{"formula": "zinc-blende indium phosphide", "case": "substitutional gold on the indium site, q = -2, n_def = 1 × 10²⁰ cm⁻³, no scattering by free carriers", "xc": "PBEsol (partly with r2SCAN force constants) + T-matrix and Boltzmann transport", "remark": "the same calculation in r2SCAN missed its lab check on dopants that give free carriers", "lattice thermal conductivity at 300 K (with only the defect's mass change) [W/(m K)]": 26.2}
{"formula": "wurtzite aluminum nitride", "sg": "P63mc", "case": "substitutional silicon on the nitrogen site, direction-averaged, q = -1, n_def = 1e20 cm⁻³, carrier-phonon scattering not included", "xc": "r2SCAN + T-matrix and Boltzmann transport", "remark": "this method missed its lab check on dopants that give free carriers; the change in the bonds probably reaches beyond the atoms calculated", "lattice thermal conductivity at 300 K (with only the defect's mass change) [W/(m K)]": 307}
{"formula": "wurtzite GaN", "sg": "P63mc", "case": "Pt on Ga's site, neutral, 3 unpaired electrons, averaged over directions", "xc": "r2SCAN + T-matrix and Boltzmann transport", "remark": "this method missed its lab check; leaves out scattering by the defect's spin or reorientation", "lattice thermal conductivity at 300 K (1e17 defects/cm³) [W/(m K)]": 238, "lattice thermal conductivity at 300 K (1e18 defects/cm³) [W/(m K)]": 226, "lattice thermal conductivity at 300 K (1e19 defects/cm³) [W/(m K)]": 184, "lattice thermal conductivity at 300 K (1e20 defects/cm³) [W/(m K)]": 93.4, "lattice thermal conductivity at 300 K (1e21 defects/cm³) [W/(m K)]": 28.3}
{"formula": "zinc-blende Ge0.5Si0.5", "case": "substitutional gallium on the silicon site, ordered model, q = -1, without phonon-carrier scattering", "xc": "HSE06 (partly with r2SCAN force constants) + T-matrix and Boltzmann transport", "remark": "the same calculation in r2SCAN missed its lab check on dopants that give free carriers; the real, disordered material conducts heat much less well", "lattice thermal conductivity at 300 K (1e17 defects/cm³) [W/(m K)]": 133, "lattice thermal conductivity at 300 K (1e18 defects/cm³) [W/(m K)]": 131, "lattice thermal conductivity at 300 K (1e19 defects/cm³) [W/(m K)]": 117, "lattice thermal conductivity at 300 K (1e20 defects/cm³) [W/(m K)]": 74.7, "lattice thermal conductivity at 300 K (1e21 defects/cm³) [W/(m K)]": 33.1}
{"formula": "wurtzite zinc oxide", "case": "substitutional cadmium on the zinc site, uncharged defects at 1E20/cm3, mean over crystal directions", "xc": "PBEsol (partly with r2SCAN force constants) + T-matrix and Boltzmann transport", "remark": "the same calculation in r2SCAN missed its lab check", "lattice thermal conductivity at 300 K (free paths limited by boundaries to 20 nm) [W/(m K)]": 9.11, "lattice thermal conductivity at 300 K (free paths limited by boundaries to 100 nm) [W/(m K)]": 16.2, "lattice thermal conductivity at 300 K (free paths limited by boundaries to 1000 nm) [W/(m K)]": 24.5}
{"formula": "bixbyite indium oxide", "case": "aluminum in an interstitial position, q = +3, no scattering by free electrons or holes", "xc": "HSE06 (partly with r2SCAN force constants) + T-matrix and Boltzmann transport", "remark": "the same calculation in r2SCAN missed its lab check on dopants that give free carriers; the defect's scattering is probably a little low; rough, as it's largely extrapolated to long waves", "lattice thermal conductivity at 300 K (1e21 defects/cm³) [W/(m K)]": 4.26}
{"formula": "4H-silicon carbide", "case": "substitutional boron on the silicon site, 4H polytype, Si(h) site, q = -1, no phonon-carrier scattering, directionally averaged", "xc": "HSE06 (partly with r2SCAN force constants) + T-matrix and Boltzmann transport", "remark": "the same calculation in r2SCAN missed its lab check on dopants that give free carriers; the defect's scattering is probably a little low", "lattice thermal conductivity at 300 K (1e17 defects/cm³) [W/(m K)]": 471, "lattice thermal conductivity at 300 K (1e18 defects/cm³) [W/(m K)]": 470, "lattice thermal conductivity at 300 K (1e19 defects/cm³) [W/(m K)]": 460, "lattice thermal conductivity at 300 K (1e20 defects/cm³) [W/(m K)]": 394, "lattice thermal conductivity at 300 K (1e21 defects/cm³) [W/(m K)]": 231}
{"formula": "diamond (carbon)", "case": "substitutional niobium, charge state +1, off-center Nb, free-carrier scattering neglected", "xc": "PBEsol (partly with r2SCAN force constants) + T-matrix and Boltzmann transport", "remark": "the same calculation in r2SCAN missed its lab check on dopants that give free carriers; from a small supercell, whose images affect the defect strongly", "lattice thermal conductivity at 300 K (1e17 defects/cm³) [W/(m K)]": 2280, "lattice thermal conductivity at 300 K (1e18 defects/cm³) [W/(m K)]": 2080, "lattice thermal conductivity at 300 K (1e19 defects/cm³) [W/(m K)]": 1330, "lattice thermal conductivity at 300 K (1e20 defects/cm³) [W/(m K)]": 431}
{"formula": "zinc-blende gallium arsenide", "case": "substitutional scandium on the gallium site, charge state 0, 1×10²⁰ defects per cm³", "xc": "PBEsol (partly with r2SCAN force constants) + T-matrix and Boltzmann transport", "remark": "the same calculation in r2SCAN missed its lab check; from a small supercell, whose images affect the defect strongly", "lattice thermal conductivity at 300 K (free paths limited by boundaries to 20 nm) [W/(m K)]": 4.99, "lattice thermal conductivity at 300 K (free paths limited by boundaries to 100 nm) [W/(m K)]": 9.16, "lattice thermal conductivity at 300 K (free paths limited by boundaries to 1000 nm) [W/(m K)]": 14.6}
{"formula": "silicon-I", "case": "nitrogen in an interstitial position, zero net charge, N↑ − N↓ = 1", "xc": "r2SCAN + T-matrix and Boltzmann transport", "remark": "this method missed its lab check; leaves out scattering by the defect's spin or reorientation", "lattice thermal conductivity at 300 K (1e17 defects/cm³) [W/(m K)]": 165, "lattice thermal conductivity at 300 K (1e18 defects/cm³) [W/(m K)]": 163, "lattice thermal conductivity at 300 K (1e19 defects/cm³) [W/(m K)]": 149, "lattice thermal conductivity at 300 K (1e20 defects/cm³) [W/(m K)]": 100, "lattice thermal conductivity at 300 K (1e21 defects/cm³) [W/(m K)]": 48.1}
{"formula": "α-gallium oxide", "case": "iron in an interstitial position, isotropic average, defect density 1e20 cm-3, +2 charge state, 4 unpaired spins, electron-phonon scattering not included", "xc": "HSE06 (partly with r2SCAN force constants) + T-matrix and Boltzmann transport", "remark": "the same calculation in r2SCAN missed its lab check on dopants that give free carriers; the defect's scattering is probably a little low; leaves out scattering by the defect's spin or reorientation", "lattice thermal conductivity at 300 K (free paths limited by boundaries to 20 nm) [W/(m K)]": 4.77, "lattice thermal conductivity at 300 K (free paths limited by boundaries to 100 nm) [W/(m K)]": 6.75, "lattice thermal conductivity at 300 K (free paths limited by boundaries to 1000 nm) [W/(m K)]": 9.55}
{"formula": "diamond-cubic Ge", "sg": "Fd-3m", "case": "S on Ge's site, neutral, 1e20 defects/cm³", "xc": "r2SCAN + T-matrix and Boltzmann transport", "remark": "this method missed its lab check; rough, as its electronic state depends on the k-points; sensitive to a small gap between the defect's levels", "lattice thermal conductivity at 300 K (free paths limited by boundaries to 20 nm) [W/(m K)]": 6.77, "lattice thermal conductivity at 300 K (free paths limited by boundaries to 100 nm) [W/(m K)]": 12.3, "lattice thermal conductivity at 300 K (free paths limited by boundaries to 1000 nm) [W/(m K)]": 18.9}